Computed values

LDA predicts that As1 Bi1 Te1 (#12) (at 1 GPa) has a min. optical phonon freq. at Γ (imag. as negative) of -46.63 1/cm.
r2SCAN gives Cl2 H1 K1 (#140) a min. optical phonon freq. at Γ (imag. as negative) of 58.61 1/cm, a mean high-frequency relative permittivity of 2.458, a zero-frequency electronic refractive index (directional average) of 1.568 and an optical anisotropy Δn (ne − no) of -0.128.